DFT results

compound	space group	functional	result	experiment
NbB	I41/amd	r2SCAN meta-GGA	crystal density 7.54 g/cc; energy relative to competing phases 22 meV per atom; cohesive energy per atom 7.14 eV atom⁻¹; N(E_F) 0.27 per eV per atom	NbB (Cmcm): density = 7.5 g/cm³
CaCr2O4	Fd-3m	r²SCAN+U	crystal density 4.21 g/cc; energy relative to competing phases 57 meV per atom	CaCr2O4 (phase not stated): density = 4.8 g/cm³ (pycnometry)
Ba4La2SiTe5	P-3m1	r²SCAN+rVV10	crystal density 5.29 g/cc; energy relative to competing phases 49 meV per atom; cohesive energy per atom 4.71 eV atom⁻¹	-
CrTi2O5	C2/c	r2SCAN meta-GGA	crystal density 4.56 g/cc; energy relative to competing phases 9 meV per atom; cohesive energy per atom 6.38 eV atom⁻¹; N(E_F) 0.25 per eV per atom	-